DFT results

DFT-PBEsol run on trigonal Se, substitutional As, 1 in 27 (remark: doubtful) finished: ΔE_sub = 0.16 eV
DFT-PBE run on alpha-PbO2-type O₂Ti, (010) surface, 10.9 Å film finished: ionization potential = 7.15 eV [experimental value: O2Ti (anatase, I41/amd): ionisation energy = 7.3 eV (valence band maximum relative to vacuum)]